Crystal  Method  Remark  σ[ε(+2/+1)] across sites at the VBM [eV]
self-trapped holes (a peroxide at charge +2) in amorphous In-Ga-Zn oxide (In:Ga:Zn = 1:1:4)  HSE06 (relaxed in HSE06)  a learned potential made the glass; not checked against measurements, and a related check on crystals missed  0.38